Simulation summary

With r²SCAN, we obtain for an O atom (bonded to 2 In and 2 Zn; 3.13 Å from the defect) at interstitial H (charge +1; as a hydroxyl; nearest metals In at 2.5 Å, In at 2.6 Å, Ga at 2.6 Å, Zn at 2.7 Å and In at 2.7 Å) in amorphous In-Ga-Zn oxide (In:Ga:Zn = 2:1:3) (remark: such values missed their lab check; a learned potential made the glass) a quadrupole coupling C_Q of ¹⁷O of 3.18 MHz and a field-gradient asymmetry η of 0.29.

Calculations on the reaction Cu(dmap)2(g) + [Al(N(CH3)2)3]2(g) → Cu(s) + 2 Al(N(CH3)2)2(dmap)(g) + 2 CH3NCH2(g) + H2(g) (dmap: 1-dimethylamino-2-propoxide) with RPBE//rev-vdW-DF2 (remark: this method missed its lab check, putting depositions too far uphill) yield an electronic reaction energy of -0.69 eV, a reaction free energy with each gas at 1 bar (200 °C) of -3.47 eV, a reaction free energy with each gas at 1 bar (300 °C) of -3.97 eV and a reaction free energy with each gas at 1 bar (400 °C) of -4.47 eV.

Calculations on the reaction IrCp(CO)2* + O* → Ir(cyclo[CCHCHCHCH])(CO)2* + OH* on Ir(111) precovered with 5.0 O per nm² (1.61 nm² cell) with rev-vdW-DF2 (remark: this method missed its lab check on clean surfaces' barriers; the clean surface's cell may differ in width) yield an energy of the transition state less that on the clean surface, both relative to the gas of 0.82 eV.

Calculations on Cl₂ on a Ge(100)-(2×1) slab whose dimers each hold one OH and one H, with all OH on the same side of the row (coverage 0.78 per nm², reacted: split into Cl (on Ge) and Cl (unbound), 1 Cl-Cl bond opened) with ωB97M-V//r2SCAN+rVV10 (remark: not checked against measurements; other products may be lower) yield a reactive adsorption energy from the gas (negative if exothermic) of -3.01 eV.

With rev-vdW-DF2, we obtain for SiCl₄ on EtCp-precovered (1.9 nm⁻²) Ni/Si-terminated NiSi(111) (1.54 nm² cell) a Cl-Si bond length within the adsorbate of 2.04 Å.

With PBEsol on r2SCAN geometries, we obtain for vacancy-mediated migration of Nb in tungsten disilicide (space group #139) (on W's site, paired with a vacancy of W) (remark: the same calculation in r2SCAN missed its lab check; may not be converged with the cell's size; a structure wasn't relaxed in its final electronic state; an upper bound) an activation energy of diffusion at a fixed vacancy concentration of 6.89 eV.

Calculations on the gas-phase ligand exchange RuCl2(CO)3 + SiH3N(CH3)2 → Ru(N(CH3)2)Cl(CO)3 + SiH3Cl with collision-limit rate theory on PW6B95-D3(BJ)//ωB97X-D3(BJ) (remark: not checked against measurements; no saddle was found, and the real rate may be far lower; the pair may be trapped as a complex) yield a log10 of an upper bound on the rate constant in cm³ molecule⁻¹ s⁻¹ (100 °C, high-pressure limit) of -10.6, a log10 of an upper bound on the rate constant in cm³ molecule⁻¹ s⁻¹ (200 °C, high-pressure limit) of -10.6, a log10 of an upper bound on the rate constant in cm³ molecule⁻¹ s⁻¹ (300 °C, high-pressure limit) of -10.6 and a log10 of an upper bound on the rate constant in cm³ molecule⁻¹ s⁻¹ (400 °C, high-pressure limit) of -10.6.

With LAK on r2SCAN geometries, we obtain for an O atom (bonded to 4 In; 2.96 Å from the defect) at interstitial H (charge +1; as a hydroxyl; nearest metals Zn at 2.5 Å, In at 2.8 Å, In at 2.9 Å, In at 2.9 Å and In at 3.0 Å) in amorphous In-Ga-Zn oxide (In:Ga:Zn = 10:1:1) (remark: such values missed their lab check; a learned potential made the glass) a quadrupole coupling C_Q of ¹⁷O of -2.36 MHz.

Calculations on a Cl atom (bonded to Zr, and to Ti of the surface; one of 3 alike) of intact adsorbed ZrCl4 on hydroxylated anatase TiO2(001), with 4.7 terminal OH per nm² (coverage 0.78 per nm²) with HSE06 ΔSCF on r2SCAN+rVV10 geometries (remark: its lab check passed, but had no case like this; the real surface's full reconstruction is left out) yield a core-level Cl 2p3/2 binding energy (from the vacuum level of the adsorbate-free surface, calibrated to one measured line) of 204.15 eV.

With LC-ωPBE-D3(BJ)/SMD//B3LYP-D4, we obtain for the aqueous oxidation of the Si-Si bond of Si(NH2)3-SiH3 (a cluster model of silicon-rich nitride) by peracetic acid (3 further explicit waters, etchant at 1 mol/L, multistep oxidation) (remark: this method missed its lab check) a Gibbs energy barrier at 25 °C (largest rise from the reactants or any minimum reached first) of 37.4 kJ/mol and a log10 of the Eyring rate per bond in s⁻¹ (25 °C, 1 mol/L of etchant) of 6.2.

Calculations on the reactant complex of the gas-phase insertion WH2Cp2 + SiHCl → WH(SiH2Cl)Cp2 (singlet) with ωB97X-D3(BJ) yield an entropy at 298 K and 1 bar relative to the separated reactants of -165.3 J/(mol K) and a total Hirshfeld charge on the first reactant's atoms of 0.38 e.

With rev-vdW-DF2, we obtain for the reaction Mo((CH3)3CN)2(N(CH3)2)2(g) + 12 HCOOH(g) → Mo(s) + 2 CH3C(CH2)CH3(g) + 8 CO2(g) + 8 CO(g) + 13 H2(g) + 4 NH3(g) (remark: this method missed its lab check, putting depositions too far uphill) an electronic reaction energy of 10.33 eV, a reaction free energy with each gas at 1 bar (200 °C) of -6.67 eV, a reaction free energy with each gas at 1 bar (300 °C) of -9.55 eV and a reaction free energy with each gas at 1 bar (400 °C) of -12.45 eV.